When MgZn2Se3 (Imm2) is calculated with TPSS, the calculated minimum direct band gap is 1.914 eV.
When Zn5HgTe6 (Cm) is calculated with r²SCAN, the minimum interatomic distance is 2.632 Å.
When a (001)-oriented surface of rock-salt AgCl (Fm-3m) (5.4 Å slab) is calculated with PET-MAD-S 1.6 (machine-learned potential), the surface energy σ is 0.2 J/m2.
When AlGa5Sb4As2 (C2) is calculated with r²SCAN, the average distance from Sb to its 4 nearest neighbors is 2.646 Å and the average distance from As to its 4 nearest neighbors is 2.485 Å.